DFT results

Formula; Symmetry; System; Method; Theoretical bandgap [eV]
AgSn2InTe4; Imma; ordered Imma structure with 62% unlike-atom pairs; TM; 0.00